DFT results

crystal & space group & case & theory & density of states within about 0.4 eV of the Fermi energy [states/eV per atom] \\
\hline
dinickel germanide (Ni$_2$Ge) & P6$_3$/mmc & - & HISS & 0.361 \\
GeSi$_3$C$_3$Sn & Amm2 & substitutional N on the C site (4-fold site), 1 in every 12 substituted & LDA & 0.073 \\